Simulation summary

With r2SCAN+D3(BJ)-ATM, we obtain for ordered Cs0.5Rb0.5O [#20] an electron effective mass m* of 1.11 m₀.